compound & symmetry & case & theory & remark & result & experiment \\
\hline
tetragonal SnNa$_{2}$H$_{5}$F & No. 107 & - & SevenNet-0 (machine-learned potential) & doubtful: it relaxed to a cell whose proportions differ from the given one's by over 8% & heat of formation -0.41 eV atom⁻¹ & - \\
orthorhombic Ti$_{4}$N & No. 64 & - & GAM & - & electronic density of states near the Fermi level (within about 0.2 eV) 0.662 states/eV per atom & - \\
rhombohedral Co$_{3}$Mn$_{2}$ & No. 166 & - & PET-OMat-S (machine-learned potential) & without LO-TO splitting & maximum zone-center phonon frequency (no LO-TO splitting) 281 cm^-1 & - \\
K2CrCl2Br2 & I4/mmm & - & PET-OMat-S (machine-learned potential) & - & volume 29.6 Å^3/atom & - \\
tetragonal Al$_{2}$PdFe & No. 123 & - & r2SCAN meta-GGA & - & Debye temperature from elastic constants 555.4 K & - \\
monoclinic beryllium diphosphide (BeP$_{2}$) & No. 14 & - & r2SCAN meta-GGA & - & harmonic mean of the directional hole effective masses 0.427 m_e & - \\
monoclinic Ti$_{2}$ZrGeO$_{8}$ & No. 8 & - & HSEsol & - & calculated electronic band gap 4.03 eV & - \\
Ba2Mg4GaSn3 & P-4m2 & - & DFT (PBEsol) & - & volume 27.6 Å^3/atom & - \\
tetragonal Co$_{4}$NbGe$_{6}$ & No. 121 & - & r2SCAN meta-GGA & doubtful: the average over energy may be far from the value at the Fermi level itself, and can even change the other way & electronic density of states near the Fermi level (within about 0.4 eV) 0.552 states/eV per atom & - \\
tetragonal beta-bismuth trioxide & - & - & HSE06 hybrid DFT & - & calculated electronic band gap 2.63 eV & band gap 2.58 eV (β, tetragonal) \\
rhombohedral perovskite potassium niobium oxide & - & under biaxial strain of -4.5% in the (11-20) plane & DFT-LDA & - & strain-induced change in total energy 61.33 meV/atom; mean in-plane stress σ$_{∥}$ (positive = tensile) -18.37 GPa & - \\
Cd1 Cu2 Se2 Te2 Ti1 & Fmm2, orthorhombic & - & HSE06 hybrid DFT & - & calculated electronic band gap 1.06 eV & - \\
monoclinic CdI$_{3}$ & No. 5 & - & r2SCAN meta-GGA & - & heat of formation -0.71 eV atom⁻¹ & - \\
monoclinic Si$_{5}$Ge$_{3}$Sn$_{2}$ & No. 8 & - & DFT (PBEsol) & - & volume 23.3 Å^3/atom & - \\
trigonal LuCaLiF$_{6}$ & No. 143 & +0.8% uniaxial deformation along [1-100] & DFT (PBEsol) & - & strain-induced change in total energy 0.077 meV/atom; uniaxial tensile stress (negative in compression) 0.699 GPa & - \\
orthorhombic C$_{2}$Cl$_{4}$N$_{3}$P & No. 63 & - & rVV10 & - & calculated direct gap E$_{g}$,dir 3.491 eV & - \\
triclinic VMnLi$_{4}$As$_{3}$O$_{12}$ & No. 1 & - & HSE06 hybrid DFT & - & largest single-site spin moment (m$_{max}$) 4.591 μB & - \\
orthorhombic NiCoRhV & No. 47 & - & DFT (PBEsol) & - & volume 11.6 Å^3/atom & - \\
TiSiC2 & P63mc & +1.5% uniaxial strain along [11-20] & DFT (PBEsol) & - & volume 11.7 Å^3/atom & - \\
trigonal Sn$_{3}$MoS$_{4}$Se$_{4}$ & No. 156 & - & r2SCAN+rVV10 & - & heat of formation -0.45 eV atom⁻¹ & - \\
rhombohedral Al$_{3}$GaBP$_{5}$ & No. 160 & under biaxial strain of -0.5% in the (10-10) plane & GW (G0W0@PBEsol) & - & calculated direct gap E$_{g}$,dir 1.756 eV & - \\
cubic ZnN$_{2}$O$_{6}$ & No. 205 & -2.4% uniaxial deformation along [110] & r2SCAN+D3(BJ) & - & calculated direct gap E$_{g}$,dir 3.826 eV & - \\
Cu2HgGeTe4 & C2 & - & DFT-LDA & - & calculated electronic band gap 0.00 eV & - \\
rhombohedral AuSbO$_{2}$ & No. 166 & under biaxial strain of -1% in the (0001) plane & r2SCAN meta-GGA & - & strain-induced change in total energy 1.327 meV/atom; mean in-plane stress σ$_{∥}$ (positive = tensile) -1.091 GPa & - \\